DFT results

Formula & Symmetry & Method & Volume [Å³/atom] \\
\hline
YAgAl & P-62m & PBEsol & 21 \\